Calculated properties

Q: What does SCAN+rVV10 give for Ga substituting for Sn in Ba3TiSn2O9 (P-3m1) (1 in 4) (remark: doubtful: it includes the strain energy of another functional's geometry)?
A: The substitution energy is 1.59 eV.

Q: What does r2SCAN give for Te substituting for Sb (site 6 of 8) in In2Ga3Al3Sb8 (P1) (1 in 16) (remark: doubtful)?
A: The substitution energy is 0.28 eV.

Q: What does PBEsol+D3(BJ) give for indium substituting for mercury in Hg3AsS4Br (P6_3mc) (sublattice concentration 1/12) (remark: doubtful: it includes the strain energy of another functional's geometry)?
A: The substitution energy is -0.06 eV.

Q: What does r2SCAN+SOC give for Zn substituting for Ge in Cu2GeTe3 (Cm) (1 in 5) (remark: doubtful: it includes the strain energy of another functional's geometry)?
A: The substitution energy is -0.94 eV.

Task: estimate the HSE06 result for bismuth substituting for sulfur in 2H-niobium disulphide (sublattice concentration 1/16) (remark: doubtful: it includes the strain energy of another functional's geometry).
Answer: substitution energy 1.61 eV

Q: What does r2SCAN give for manganese substituting for germanium (site 5 of 7) in Ge7C5 (Cm) (sublattice concentration 1/21) (remark: doubtful)?
A: The substitution energy is 0.14 eV.

Task: estimate the HSE06 result for arsenic substituting for selenium in HgCu2GeS3Se (Cm) (sublattice concentration 1/4) (remark: doubtful: it includes the strain energy of another functional's geometry).
Answer: substitution energy 1.50 eV

Task: estimate the OFR2 result for tantalum substituting for titanium in Al2Co4NbTi (P-4m2) (sublattice concentration 1/4) (remark: doubtful: it includes the strain energy of another functional's geometry).
Answer: substitution energy 0.67 eV

Task: estimate the BEEF-vdW result for Pb substituting for Zr in Sc2ZrN3 (P-3m1) (1 in 4).
Answer: substitution energy 7.14 eV

Task: estimate the MACE-MPA-0+D3(BJ) (machine-learned potential) result for iodine substituting for selenium (next to 1 In) in InYSe3 (R3m) (sublattice concentration 1/21).
Answer: substitution energy -0.37 eV

Q: What does r2SCAN+rVV10 give for calcium substituting for magnesium (11-fold site) in CuAg2Mg4 (R-3m) (sublattice concentration 1/16)?
A: The substitution energy is 0.09 eV.

Q: What does PBEsol give for arsenic substituting for phosphorus (site 6 of 6) in Ga2InP3 (Pm) (sublattice concentration 1/12)?
A: The substitution energy is 0.20 eV.

Q: What does HSE06 give for bismuth substituting for niobium in orthorhombic potassium niobium oxide (sublattice concentration 1/6) (remark: doubtful: it includes the strain energy of another functional's geometry)?
A: The substitution energy is 7.84 eV.

Task: estimate the r2SCAN result for copper substituting for nickel in NiCo2B (C2) (sublattice concentration 1/8) (remark: doubtful).
Answer: substitution energy 0.57 eV

Q: What does r2SCAN give for chromium substituting for niobium in Al2Nb3C (P4_132) (sublattice concentration 1/24) (remark: doubtful)?
A: The substitution energy is 1.29 eV.

Q: What does LDA give for aluminum substituting for chromium in 2H-chromium disulfide (sublattice concentration 1/8) (remark: doubtful: it includes the strain energy of another functional's geometry)?
A: The substitution energy is 2.87 eV.

Q: What does WC give for lead substituting for palladium in pyrite-type palladium diselenide (sublattice concentration 1/8) (remark: doubtful: it includes the strain energy of another functional's geometry)?
A: The substitution energy is 0.85 eV.

Q: What does BEEF-vdW give for zinc substituting for platinum in PtRu (C2/m) (sublattice concentration 1/18) (remark: doubtful: it includes the strain energy of another functional's geometry)?
A: The substitution energy is -0.66 eV.

Task: estimate the r2SCAN+SOC result for Pb substituting for Si (site 3 of 3) in Sr2Pd3ZnSi4 (C222) (1 in 12) (remark: doubtful: it includes the strain energy of another functional's geometry).
Answer: substitution energy 0.13 eV

Task: estimate the MACE-MPA-0 (machine-learned potential) result for silicon substituting for titanium in SnTi3 (Pm-3m) (sublattice concentration 1/24).
Answer: substitution energy -0.33 eV

Task: estimate the r2SCAN+rVV10 result for Co substituting for Pd (8-fold site) in Ti3Pd4 (R-3) (1 in 16).
Answer: substitution energy 0.50 eV

Task: estimate the r2SCAN result for Ni substituting for Pd (next to 3 Ag, 6 Pd and 5 Sc) in Sc3Pd4Ag (R-3m) (1 in 16).
Answer: substitution energy 0.98 eV

Q: What does r2SCAN give for tellurium substituting for arsenic in Mg4CsP2As (P4/mmm) (sublattice concentration 1/4)?
A: The substitution energy is 1.28 eV.

Q: What does GAM give for gold substituting for indium (site 2 of 2) in gamma-indium monoselenide (R3m) (sublattice concentration 1/14) (remark: doubtful: it includes the strain energy of another functional's geometry)?
A: The substitution energy is 1.46 eV.

Task: estimate the PBEsol result for F substituting for Cl (next to 1 Au) in Cs2CuAuCl6 (I4/mmm) (1 in 18).
Answer: substitution energy -0.98 eV

Task: estimate the PET-OMAD-S (machine-learned potential) result for Sc substituting for Nb (6-fold site) in NbSeO5 (P1) (1 in 4).
Answer: substitution energy 0.37 eV

Task: estimate the r2SCAN result for indium substituting for magnesium in PtMg2SrGe (I4mm) (sublattice concentration 1/10).
Answer: substitution energy -0.29 eV

Task: estimate the r2SCAN+SOC result for silicon substituting for arsenic in Zr2ScAs (Cmcm) (sublattice concentration 1/6) (remark: doubtful: it includes the strain energy of another functional's geometry).
Answer: substitution energy 1.10 eV

Task: estimate the r2SCAN result for arsenic substituting for antimony (site 2 of 2) in ordered In0.75Ga0.25P0.5Sb0.5 (P1) (sublattice concentration 1/8).
Answer: substitution energy -0.34 eV

Task: estimate the optB88-vdW result for hafnium substituting for bismuth in BiSn2LiSe4 (P2/m) (sublattice concentration 1/4) (remark: doubtful: it includes the strain energy of another functional's geometry).
Answer: substitution energy -2.03 eV

Task: estimate the PBEsol result for silicon substituting for tin (site 2 of 2) in SnF3 (Fm-3m) (sublattice concentration 1/8) (remark: doubtful: the cell's symmetry or starting geometry may have kept it from a lower structure).
Answer: substitution energy 1.11 eV

Q: What does rVV10 give for tin substituting for tantalum in 2Ha-tantalum diselenide (sublattice concentration 1/8) (remark: doubtful: the cell's symmetry or starting geometry may have kept it from a lower structure)?
A: The substitution energy is 3.00 eV.